Crystal, Symmetry, Case, Functional, Remark, Result
the reaction Al(CH3CH(CH2)CH3)(EtCp)* → Al(CH3CH(CH2)CH3)* + (EtCp)* on Al-terminated NiAl(100), -, -, harmonic transition-state theory on rev-vdW-DF2, "this method missed its lab check on barriers; no saddle, as the path falls straight to the products", "log10 of the site-normalized backward rate constant in s⁻¹ at unit coverages, 300 °C 1.2"
A-lanthana, -, "aluminum–germanium complex (Al_{La}–Ge_{La}), charge 0, spin 1/2, about C1 symmetry, nucleus: O with 1 Ge at 1.80 Å and 3 La at 2.55 to 2.71 Å, 1.8 Å from the atom with the most spin, mean of 2 alike", PBEsol on HSE06 geometries, this charge is never the stable one, ¹⁷O hyperfine coupling (Axx + Ayy + Azz)/3 -38.6 MHz; ¹⁷O dipolar hyperfine coupling T (A∥ = a_iso + 2T) -15.9 MHz; ¹⁷O CQ -4.85 MHz; Voronoi atomic spin population ρ 0.101 electrons
a-ZrF4, -, "reaction Zr* + 4 F* + SiBr4(g) → Zr vacancy + ZrF3Br(g) + SiFBr3(g) at a top Zr atom (originally bonded to 6 F), 1.39 nm² cell", HSE06-D3(BJ)//r²SCAN+rVV10, r2SCAN+rVV10 missed its lab check on which materials etch; one site of one small amorphous model, net reaction energy per atom removed 2.45 eV
lone Ta adatom on 3% biaxially compressed Cu(110), -, -, r²SCAN+rVV10, -, adatom–Cu bond length (shortest) at the lowest-barrier diffusion transition state 2.43 Å; vertical distance above the clean surface's outermost atom at the saddle of the minimum-barrier hop 1.08 Å; Bader charge at the transition state for the most favourable hop 0.80 e; absolute Hirshfeld spin moment of the adatom at the saddle point of the easiest hop 0.65 μB
amorphous SiO2 bearing 4.1 silicon-bound CH3 groups per square nanometer, -, "C atom (in C4H8O; bonded to 2 H and 2 C; one of 2 alike) of reacted butanal (turned into C5H11O (with CH3 from the slab, on Si)), coverage 0.69 per nm²", r²SCAN ΔSCF on r²SCAN+rVV10 geometries, "not checked against measurements; one small patch, and a learned potential made the glass; other products may be lower", "core-level C 1s binding-energy shift (relative to C bonded to 2 H and 2 C in gaseous butanal, a mean over 2 such atoms) -1.61 eV; initial-state part of the C 1s shift (relative to C bonded to 2 H and 2 C in gaseous butanal, a mean over 2 such atoms) -0.70 eV; final-state (screening) part of the C 1s shift (relative to C bonded to 2 H and 2 C in gaseous butanal, a mean over 2 such atoms) -0.91 eV"
one N atom on defective freestanding ML 1H-WS2 (single S vacancy in the top plane), -, -, RPBE-D3(0) on r²SCAN+rVV10 geometries, "r2SCAN+rVV10 missed the one such barrier measured; a lower path may be missing; partly strain, at r2SCAN+rVV10's lattice constant", "transition-state energy for permeation relative to the free atom 1.12 eV; ETS for penetration relative to ½ N2 6.15 eV; transition-state energy for passing through, relative to an adatom on the pristine sheet 2.36 eV"
Ga dangling bond back-bonded to three N atoms near the interface of SiO2 on the polar faces of GaN, -, "0.7 Å into the GaN from interface 1, the Ga face, (0001), of GaN against SiO2, total charge 0, reaction: among the atoms of Ga-H + H2O, a step that breaks Ga-H and O-H and forms Ga-O, Ga-H and H-H", HISS, one path at one site in one model; a more direct path may be much lower; not checked against measurements, energy of the transition state with respect to a lone neutral passivated site and a free H2O molecule -0.31 eV
elementary step CH3CH2CH2CH3* + * → CH3CH2CH2CH2* + H* on Rh(100), -, -, rev-vdW-DF2, not checked against measurements, "energy change of the surface reaction, each species adsorbed on its own -0.04 eV"
amorphous In-Ga mixed oxide with a molar In-to-Ga ratio of 1:2, -, "Ga atom (bonded to 4 O; 3.72 Å from the defect) at an O vacancy (charge 0; the missing O was bonded to 2 In and 1 Ga; nearest metals Ga at 1.4 Å, In at 2.1 Å, In at 2.5 Å, Ga at 2.9 Å and Ga at 3.3 Å)", DFT (r2SCAN), not checked against measurements; a learned potential made the glass; with the core hole its sign may differ, "Ga 1s XPS binding energy shift (initial-state approximation) referenced to the mean of all Ga sites in the defect-free film 0.04 eV; ΔEB(Ga 1s, initial state) with respect to the same site in the defect-free cell 0.05 eV"
cubic yttria, -, "migration of the chlorine interstitial, path: the lowest for long-range travel, charge +1", DFT (r2SCAN), a rival form or path lies close; not checked against measurements, "lowest principal value of the elastic dipole difference, saddle point minus orientation-averaged ground state (positive = expansive) -6.2 eV; middle principal value of the elastic dipole difference between the transition state and the orientational average of the ground state, positive for expansion -2.1 eV; highest principal value of the activation elastic dipole tensor (saddle point minus orientation-averaged ground state, positive for expansion) 3.4 eV"
pristine Mo(110), -, "band of the symmetric Mo-Si stretch of SiH bonded to three Mo (one mode per cell) at the reacting site after the step SiH4 → SiH3* + H*, 1.1 nm² cell", rev-vdW-DF2, the product may have lower forms, d_avg of the bonds involved in the stretching mode 2.547 Å
gaseous AlMe2(nPr), -, name: dimethyl(propyl)aluminium, binary-encounter-Bethe (BEB) theory on G0W0 levels//ωB97X-D3(BJ), this method missed its lab check, σ_max (total electron-impact ionization) 19.1 Å²
the reaction Ru(CO)4* → Ru(CO)3* + CO* on Ru/Si-terminated CsCl-type RuSi(110) precovered with 5.1 Cl per nm², -, 0.97 nm² cell, harmonic transition-state theory on rev-vdW-DF2, "this method missed its lab check on clean surfaces' barriers; the layer rearranges into a higher form than its reference, and a lower one may exist; the barrier may be too high, as the path starts above the reactants' lowest state; the saddle has no imaginary mode on a rigid slab; may be too fast, as any rise to the separated fragments isn't counted", log10 of the forward rate constant in s⁻¹ at 200 °C 4.4; log10 of the forward rate constant in s⁻¹ at 300 °C 5.7; log10 of the forward rate constant in s⁻¹ at 400 °C 6.7
monoclinic hafnia, -, "lutetium–titanium complex (Lu_{Hf}–Ti_{Hf}), charge 0, spin 1/2, about C1 symmetry, nucleus: O with 1 Ti at 1.82 Å, 1 Hf at 2.19 Å and 1 Lu at 2.24 Å, 2.58 Å from the atom with the most spin", PBEsol on HSE06 geometries, "the sign means little, as η is near 1", ¹⁷O CQ -2.03 MHz
the reaction AlH3(N(CH3)3)* → AlH3* + N(CH3)3* on Ru(0001) precovered with 9.8 O per nm², -, 1.02 nm² cell, harmonic transition-state theory on rev-vdW-DF2, "this method missed its lab check on clean surfaces' barriers; the barrier may be too high, as the path starts above the reactants' lowest state; any barrier to entering the layer is left out; may be too fast, as any rise to the separated fragments isn't counted", "log10 of the reactive sticking coefficient at 300 °C, neglecting site blocking by the layer 0.0"
bare Ir(111) surface, -, "N atom (in NH; bonded to H, and to 3 Ir of the surface) of the adsorbed product of the step NH2* → NH* + H* (earlier: NH2 is adsorbed alone), coverage 0.98 per nm²", r²SCAN+rVV10, the product may have lower forms, bonded N–H distance 1.01 Å; closest N–Ir contact distance to the surface 1.99 Å; longest adsorbate–surface N–Ir bond 2.02 Å; vertical position with respect to the top non-H surface atom prior to adsorption 1.3 Å
Cu at the Σ3 (112)[1-10] symmetric tilt grain boundary in bcc W, -, one solute atom per 0.74 nm², DFT (r2SCAN), this method missed its lab check, "segregation energy at the most stable site, relative to a substitutional site in bulk W (negative = favorable segregation) -0.45 eV"
the fifth intermediate in the aqueous cleavage of the Si-N bond of Si(NH2)2(OH)-NHSiH3 (a cluster model of silicon nitride) by HF, -, "6 further explicit waters, etchant at 1 mol/L, associative path; at this point: adduct", B3LYP-D4/C-PCM, -, Si-N bond distance (bond to the leaving group) 1.981 Å; Si-F bond length (entering group) 1.730 Å; angle of the new bond relative to the bond to the leaving group 88 deg
gas-phase protonolysis CrO2Cl2 + CH3CH(CH3)OH → CrO2(CH3CH(CH3)O)Cl + HCl, -, -, CCSD(T)//ωB97X-D3(BJ), "the same calculation in ωB97M-V missed its lab check on activation energies; its basis overbinds saddles with such heavy atoms, so the barrier is probably too low", enthalpic barrier at 298 K from infinitely separated reactants along the singlet reaction path 40.8 kJ mol⁻¹
"In-Ga-Zn oxide (amorphous, 10:1:1 metal atomic ratio)", -, "O atom (neighbours In at 2.05 Å (which has 3 O), In at 2.08 Å (5 O), In at 2.12 Å (5 O); 2.66 Å from the defect) at an O vacancy holding one H (charge 0; as H on metal; the missing O was bonded to 3 In and 1 Ga; nearest metals Ga at 1.8 Å, In at 2.3 Å, In at 2.5 Å, In at 2.8 Å and In at 3.5 Å)", HSE06 on r²SCAN geometries, a learned potential made the glass; it may ionize in a larger cell; this form is never the stable one in HSE06, integrated s spin density within the atom's PAW sphere 0.008 electrons; p contribution to the atom's net spin in its projector augmented-wave (PAW) sphere 0.071 electrons
Hf2Si2O5N2 (amorphous), -, "reaction Hf-O + NH3 → Hf-NH2 + H-O of one molecule with one Hf-O bond, at one 2.24 Å bond picked for a low transition state, with the attacked Hf bonded to 6 O, and the leaving O to 1 Si and 2 Hf at angles of 98° and 142° to the bond", PBE0-D3(BJ) on r²SCAN+rVV10 geometries, the same calculation in r2SCAN+rVV10 missed its lab check on reaction energies; a learned potential made the glass; other bonds change too; the search is unsure in glasses with a metal; includes a lasting rearrangement of the glass, "ΔE_rxn (vs. free molecule + empty glass, negative = favourable) -0.48 eV"
α-aluminum oxide, R-3c, "gold interstitial (Au_{i}), charge 0, spin 1/2, about C1 symmetry, nucleus: O with 3 Al at 1.82 to 1.99 Å and 1 Au at 2.13 Å, 2.13 Å from the atom with the most spin", hybrid DFT (HSE06), this charge is never the stable one, ¹⁷O hyperfine coupling (Axx + Ayy + Azz)/3 -110 MHz; ¹⁷O dipolar hyperfine coupling T (A∥ = a_iso + 2T) -23.0 MHz; ¹⁷O CQ 2.69 MHz; η 0.38; Voronoi atomic spin population ρ 0.131 electrons; PAW-sphere s spin population of the atom 0.013 electrons
Cl-covered Ge(001)-2×1, -, "reaction H(g) + Cl* → HCl(g) (abstraction by a radical) at a surface Sn atom next to Ge, 2.56 nm² cell", rev-vdW-DF2//r²SCAN+rVV10, not checked against measurements, "energy of adsorption before reaction, with negative values for bound states -0.07 eV; reaction energy after desorption of the gaseous product, relative to the separated reactants -1.35 eV; ΔE_rxn from the separated reactants to the adsorbed products, prior to desorption -1.65 eV; ΔE_des of the gaseous product 0.29 eV"
zircon-type ZrSiO4, -, "beryllium incorporated on the silicon sublattice (Be_{Si}), with the pure elements as reservoirs", hybrid DFT (HSE06), not checked against measurements, "E_f(q = -2, EF = E_VBM) 9.35 eV"
"rearranged form of bare C54-TiSi2(001), after adsorbing 15.3 N per nm²", -, "reaction NH3(g) → N(surface) + 3/2 H2(g), 1.57 nm² cell", RPBE//r²SCAN+rVV10, "not checked against measurements; a rebuilt layer, which a real surface needn't reach", average ΔE of reaction over the coverage range from zero to the present coverage -0.21 eV
"In-Ga-Zn oxide (amorphous, 5:1:6 metal atomic ratio)", -, "O atom (bonded to 1 Ga and 2 Zn; 3.59 Å from the defect) at an O vacancy (charge +2; the missing O was bonded to 4 Zn; nearest metals Zn at 2.5 Å, Zn at 2.6 Å, Zn at 2.6 Å, Zn at 2.9 Å and Zn at 3.0 Å)", HSE06 on r²SCAN geometries, such values missed their lab check; a learned potential made the glass, NQCC C_Q for ¹⁷O 6.11 MHz
gaseous MnCp(CO)(PF3)⁻, -, "doublet, anion of: carbonyl(cyclopentadienyl)(trifluorophosphine)manganese", ωB97X-D3(BJ), -, zero-point energy 2.796 eV
amorphous In-Zn mixed oxide with a molar In-to-Zn ratio of 1:5, -, "O atom (of a hydroxyl; neighbours Zn at 2.01 Å (which has 4 O), Zn at 2.09 Å (4 O), In at 2.24 Å (5 O); H at 0.988 Å; 0.99 Å from the defect) at two interstitial H from a split H2 (charge 0; as one H on metal and a hydroxyl; the metals nearest to either H are Zn at 1.6 Å, Zn at 2.4 Å, Zn at 2.5 Å, In at 2.6 Å and In at 2.7 Å)", DFT (r2SCAN), not checked against measurements; a learned potential made the glass; includes a lasting rearrangement of the glass; with the core hole its sign may differ, "O 1s XPS binding energy shift (initial-state approximation) referenced to the mean of all O sites in the defect-free film 0.89 eV; ΔEB(O 1s, initial state) with respect to the same site in the defect-free cell 1.64 eV"
O vacancy decorated with 2 H atoms in the interfacial region of HfO2/SiO2 on Si0.75Ge0.25(001) strained to Si, -, "1.3 Å into the amorphous SiO2 from interface 1, the upper (001) face of Si0.75Ge0.25 against SiO2", hybrid DFT (HSE06), one site in one model; one charge is only metastable; the passivant doesn't stay bonded at the defect; its depth differs with its charge; this method missed its lab check, (+2/+1) charge transition level above the VBM of Si0.75Ge0.25 1.03 eV; (+1/0) charge transition level above the VBM of Si0.75Ge0.25 -3.22 eV
MgO, Fm-3m, "Hf on Mg's site, charge +1, spin 1/2, about D4h symmetry, nucleus: Mg with 6 O at 2.08 to 2.14 Å, 3.02 Å from the atom with the most spin, mean of 4 alike", r²SCAN on HSE06 geometries, the isotropic part lacks core polarization, isotropic hyperfine constant a(²⁵Mg) 0.63 MHz; b(²⁵Mg) = (A∥ − a)/2 -0.17 MHz
amorphous In-Zn mixed oxide with a molar In-to-Zn ratio of 1:3, -, "O atom (of a hydroxyl; neighbours Zn at 2.04 Å (which has 4 O), Zn at 2.05 Å (4 O), In at 2.21 Å (6 O); H at 1.005 Å; 1.01 Å from the defect) at interstitial H (charge +1; as a hydroxyl; nearest metals Zn at 2.3 Å, Zn at 2.4 Å, In at 2.7 Å, Zn at 2.9 Å and Zn at 3.2 Å)", LAK ΔSCF on r²SCAN geometries, "a learned potential made the glass; includes a lasting rearrangement of the glass; without the cell's charged background, about 0.2 eV higher per unit of positive charge", ΔBE(O 1s) relative to the O mean in the defect-free film 1.39 eV
gaseous cyclo[CH2CH2CHCHCHCHCHCH], -, 10 Pa in 100 Pa of N2, unimolecular rate theory on r²SCAN-D4//PBE0-D3(BJ), the same calculation in ωB97M-V missed its lab check on main-group rates; faster routes may be missing, "upper-limit log10 k_tot (k_tot in s⁻¹), single-step unimolecular dissociation, all channels, 100 °C -13.0; upper-limit log10 k_tot (k_tot in s⁻¹), single-step unimolecular dissociation, all channels, 200 °C -6.7; upper-limit log10 k_tot (k_tot in s⁻¹), single-step unimolecular dissociation, all channels, 300 °C -2.6; upper-limit log10 k_tot (k_tot in s⁻¹), single-step unimolecular dissociation, all channels, 400 °C 0.3; temperature giving an upper bound of 0.01 s⁻¹ on the total first-order rate constant for one-step unimolecular decomposition 320 °C"